First-principles data

CoFe2Ni (P4/mmm, No. 123), on the lattice of Fe2CoPd by DFT-PBE => DOS at E_F 1.092 states/eV per atom, Fermi velocity averaged over the Fermi surface 3.227 10⁵ m/s, spin polarization near E_F -69.62 %, max. atomic spin moment m_s 2.738 μB